Computed values

Compound  Space group  Functional  Remark  c lattice constant [Å]  Average Ga-site bond length (4 nearest neighbors) [Å]
rhombohedral GaVC2  R3m  GGA-PBEsol  doubtful  15.52  2.045